DFT results

With r2SCAN, we obtain for Dy2SSe(01-12) (R3m) a surface energy of 0.94 J m-2.
Calculations on CaGe4Ir4Li (P4/mmm) with r2SCAN yield a cell volume per atom of 17.5 Å^3/atom.
With r2SCAN, we obtain for CaCo2O4 (Pnma) a formation enthalpy of -1.91 eV/atom.
Calculations on BiLa3O7(001) (Cmcm) with r2SCAN yield a surface energy of 1.04 J m-2.